With r2SCAN meta-GGA, we obtain for monoclinic MnAl<sub>2</sub>Se<sub>2</sub>S<sub>2</sub> (space group C2) an electrons per atom (filled shells, Mn 3d) of 5.3, a band centre from the valence band top (filled shells, Mn 3d) of -2.39 eV, an electrons per atom (filled shells, Al 3p) of 1.6, an electrons per atom (filled shells, Se 4p) of 4.7, a band centre from the valence band top (filled shells, Se 4p) of -2.12 eV and an electrons per atom (filled shells, S 3p) of 4.8.
With r2SCAN meta-GGA, we obtain for rhombohedral ScAu<sub>6</sub>Zn<sub>8</sub> (space group R-3) a unscreened plasma energy of free electrons of 4.38 eV, a least unscreened plasma energy over polarisations of 4.14 eV, a lowest plasmon of 11.13 eV, a plasmonic quality −ε1/ε2 at 633 nm of 0.03, a sunlight absorbed by an opaque piece of 35 % and a daylight through a 10 nm film of 18 %.